formula  space group  system  method  remark  result
Ca<sub>2</sub>PtGe<sub>2</sub> (calcium platinum germanide)  No. 12  Pb-on-Ge substitution (4-fold site), 1 of 12 replaced  DFT-PBEsol  -  substitution energy 0.80 eV
Y-Sc-Pd compound YScPd  No. 62  (001) surface plane, 4.2 Å thick  WC  doubtful: it includes the strain energy of another functional's geometry  surface energy 1.24 J/m2
Y<sub>3</sub>RuO<sub>7</sub> (yttrium ruthenium oxide)  No. 20  Lu-on-Y substitution (6-fold site), 1 of 12 replaced  BEEF-vdW  not the ground state  calculated widest gap near the Fermi level 0.305 eV; calculated gap between filled and empty levels 0.305 eV
MnSnS<sub>4</sub> (manganese tin sulfide)  -  neutral missing Sn atom in a sheet, simulation box of 36 atoms  DFT-HSE06  -  height between the outermost atoms 3.713 Å; mean outward shift of the defect site's first shell of neighbours -0.287 Å; largest shift of a host atom 0.759 Å
Fe4IrAl5  -  (110) film, about 8 Å thick  DFT-PBEsol  -  net magnetic moment 0.54 μB/atom
Ga<sub>4</sub>As<sub>3</sub>Sb  No. 121  neutral missing Sb atom, simulation box of 40 atoms  optB88-vdW  doubtful  net spin moment of the cell 0.484 μB; largest spin moment on one atom 0.049 μB
C14 YOs2  P63/mmc  Ca substituting for Y, 25% Ca  rSCAN  -  density of states within about 0.4 eV of the Fermi level 0.873 states/eV per atom
La-Pt-Pd-Al compound LaPtPdAl<sub>2</sub>  No. 129  -  PET-MAD-S 1.6 (machine-learned potential)  -  formation energy -1.10 eV/atom